Calculated properties

Q: What does r²SCAN with independent particles and HSE06's gap, at long wavelengths give for RbKWO4 (C2/m) (gap: HSE06, wavelength: 589, thickness: 500)?
A: The long-wave refractive index by independent particles is 1.70 and the long-wave birefringence by independent particles is 0.014.

Task: estimate the r²SCAN with independent particles and HSE06's gap, at long wavelengths result for Nb₂CsHO₅ (#33) (gap: HSE06, wavelength: 589, thickness: 500).
Answer: long-wave refractive index by independent particles 2.10 and long-wave birefringence by independent particles 0.043